DFT results

HSE06 ΔSCF on r2SCAN+rVV10 geometries gives a C atom (in CHO2; bonded to H and 2 O) of the adsorbed product of the step OH* + HCOOH → O2CH* + H2O on hydroxylated anatase TiO2 (001) facet with 4.7 singly coordinated OH groups per nm² (0.78 nm⁻² coverage) (remark: the real surface's full reconstruction is left out; the product may have lower forms; less sure, as electrons probably drifted into a level that the hole pulls down) a BE(C 1s) relative to E_vac of the surface prior to adsorption (single-line experimental calibration) of 295.08 eV.

PBEsol ΔSCF on r2SCAN+rVV10 geometries gives a C atom (in C12H21O5Ti; bonded to 3 H and C; C-C 1.49 Å) of the adsorbed product of the step O-Ti(C5Me5)(OMe)2* + O3 → O-Ti(OMe)2(C5Me5O3)* (earlier: Ti(C5Me5)(OMe)3 binds at O-H and loses OMe as MeOH) on SiO2(101) (α-cristobalite, single SiOH: 4.9 nm⁻²) (0.61 nm⁻² coverage) (remark: its lab check passed, but had no case like this; the product may have lower forms) a BE(C 1s) relative to E_vac of the surface prior to adsorption (single-line experimental calibration) of 291.00 eV.

PBEsol ΔSCF on r2SCAN+rVV10 geometries predicts that a C atom (in a molecule with no bond to the surface; bonded to H and 2 N; C-N 1.32 to 1.34 Å) of intact adsorbed 1,2,4-triazole on Si(100)(2×1) with 0.5 ML OH and 0.5 ML H paired on each dimer, with OH confined to one side of the row (0.85 nm⁻² coverage) (remark: the surface is metastable, as it has a lower form) has a BE(C 1s) relative to E_vac of the surface prior to adsorption (single-line experimental calibration) of 291.41 eV.

PBEsol ΔSCF on r2SCAN+rVV10 geometries gives a C atom (bonded to 3 H and Ga; C-Ga 1.99 Å) of intact adsorbed GaMe3 on β-Si3N4(10-10) surface with 4.5 NH2 and 4.5 NH groups per nm² (0.76 nm⁻² coverage) (remark: its lab check passed, but had no case like this) a BE(C 1s) relative to E_vac of the surface prior to adsorption (single-line experimental calibration) of 287.63 eV.